Computed values

[GW (G0W0@r²SCAN)] Zn5TeSe4 (space group R3m): calculated minimum vertical gap between the valence and conduction bands = 1.74 eV, Z_VBM = 0.79, QP renormalization factor Z_CBM = 0.81, calculated E_g (with SOC) = 1.48 eV, calculated lowest direct energy gap with spin–orbit effects = 1.48 eV
[r²SCAN+rVV10] RbAgBeBr4 (space group P21/m): energy above hull (E_hull) = 20 meV per atom, cohesion energy = 3.17 eV atom⁻¹, mass per unit volume = 4.42 g/cc
[r2SCAN] YCu4Au8 (space group I4/mmm): unscreened intraband plasma energy = 5.10 eV, minimum unscreened plasma energy over polarizations = 4.50 eV, negative of the ratio of the real to the imaginary part of the permittivity at 633 nm = 1.2, opaque-surface solar absorptance α_sol = 28 %, VLT (10 nm film) = 37 %, hyperbolic spectral bandwidth Δ(ħω) = 0.00 eV
[r2SCAN] Ba2Pd4SnGe3 (space group P-4m2): average volume per atom = 21.9 Å^3/atom
[r2SCAN] SrZnIn (space group P63/mmc): unscreened intraband plasma energy = 4.81 eV, minimum unscreened plasma energy over polarizations = 4.03 eV, lowest plasmon energy = 10.81 eV, negative of the ratio of the real to the imaginary part of the permittivity at 633 nm = 0.90, opaque-surface solar absorptance α_sol = 38 %, VLT (10 nm film) = 46 %
[r²SCAN+rVV10] 1T-Nb2CS2 (space group P-3m1): interband imaginary permittivity ε″ at 3 eV = 13, interband imaginary permittivity ε″ at 5 eV = 12
[r²SCAN+U] Bi2MnPdO6 (space group R3): electron DOS effective mass = 2.4 m0, conduction band effective density of states N_c at room temperature = 9.2e+19 cm^-3, energy separation to the next conduction band of the same spin = 0.37 eV, hole effective mass = 2.9 m0, valence-band density-of-states effective mass = 4.8 m0, hole effective density of states (Nv) at room temperature = 2.7e+20 cm^-3
[HSE06] Pd3Se2 (space group R32): calculated energy band gap = 0.00 eV
[r2SCAN] YCuSb2 (space group P4/nmm): Cu–Sb nearest-neighbor distance = 2.66 Å, first-neighbor distance r(Sb–Sb) = 3.01 Å, Y–Sb nearest-neighbor distance = 3.16 Å
[r²SCAN+rVV10] Cs2Mg2SnTe4 (space group C2/m): average atomic basin volume of cesium from Bader analysis = 40.3 Å3, average atomic basin volume of magnesium from Bader analysis = 7.4 Å3, average atomic basin volume of tin from Bader analysis = 26.6 Å3, average atomic basin volume of tellurium from Bader analysis = 53.4 Å3
[r2SCAN] MnNi3 (space group Cmmm): EFG V_zz (Mn) = 0.37 ×10²¹ V/m², asymmetry parameter of the electric field gradient at Mn = 0.38, Mn quadrupolar coupling magnitude = 2.93 MHz, highest Mn NQR frequency = 0.854 MHz
[HSE06] SrCaAg2Cl6 (space group R3): calculated energy band gap = 4.07 eV